Simulation summary

GGA-PBEsol run on barium ytterbium bismuth oxide (Ba2YbBiO6) (R-3), neutral H interstitial, 30-atom supercell, elemental reference states finished: E_form = -0.74 eV
r²SCAN run on Zr-Nb-Au compound Zr6NbAu (C2/m) finished: cell length a = 6.724 angstrom, lattice constant b = 6.723 angstrom, lattice parameter c = 8.313 angstrom
HSE run on As1 Hg1 P1(11-20) surface (R3m), 7.0 Å slab finished: IP = 5.04 eV
GGA-PBEsol run on Ca-Sc-Pd compound CaSc2Pd2 (P4/mbm), neutral vacancy on the Ca sublattice, 30-site supercell finished: electronic DOS in a window of about ±0.4 eV centered on the Fermi energy = 0.832 states/eV per atom
LDA run on CaMg2Al2N4 (Cm), neutral Al vacancy (site 2 of 2), 27-atom cell, from the pure elements (remark: doubtful: it includes the strain energy of another functional's geometry) finished: E_form = 9.05 eV
DD-PBE0 run on wolframite-type ScTaO4 (P2/c), Ru substituting for Sc, 1 in 4 finished: calculated largest E_g near the Fermi energy = 2.639 eV, calculated energy separation between the highest filled and lowest empty states = 2.639 eV, total magnetization of the cell = 1 Bohr magnetons, max. atomic spin moment m_s = 0.722 Bohr magnetons
HSE run on potassium silver cobalt hydride (K2AgCoH6) (P-3m1), (11-20) face, 8.4 Å slab finished: E_surf = 0.32 J m⁻²
r2SCAN+SOC run on rhodium platinum germanide (RhPtGe) (F-43m), (110) face, 4.1 Å slab finished: E_surf = 1.79 J m⁻²
PBEsol+DMFT run on Cr-Ir-Pt compound CrIrPt2 (P4/mmm), neutral vacancy on the Ir sublattice, 32-site supercell finished: largest long-lived d-shell local moment in the paramagnetic state = 2.672 Bohr magnetons, largest instantaneous d-shell moment m_inst = 3.175 Bohr magnetons
r²SCAN run on Ba-Pt-Zn compound BaPt2Zn4 (P42/mnm) finished: cell length a = 7.955 angstrom, lattice parameter c = 4.083 angstrom, crystallographic density D_x = 10.14 g/cc, mean nearest-neighbour distance = 2.674 angstrom, minimum interatomic distance = 2.607 angstrom
GGA-PBEsol run on MgTaVO6 (Cm) (remark: doubtful: the cell and its end members may not have kept one structure) finished: ΔH_mix relative to MgV2O6 (C2/m) and MgTa2O6 (C2/m) = 14.09 meV/atom
PBE0 run on Ga2 Hg1 Se2 Te2 (C2), Te-site S, 1/10 substitution finished: calculated largest E_g near the Fermi energy = 2.098 eV, calculated energy separation between the highest filled and lowest empty states = 2.098 eV